First-principles data

ordered Hg0.5Zn0.5S0.75Te0.25 [P3m1] | Stillinger-Weber (force field) | Hill shear modulus 25.34 GPa | Young's modulus (Voigt–Reuss–Hill average) 69.17 GPa | elastic constant C11 127.6 GPa | elastic constant C12 71.81 GPa | elastic constant C13 64.78 GPa | elastic constant C33 113.3 GPa
Tl6Cd2BiSb [Pm] | HSE06 hybrid DFT (remark: doubtful: the cell and its end members may not have kept one structure) | E_mix (ref. Tl3CdBi and Tl3CdSb, both P21/m) 0.124 meV atom⁻¹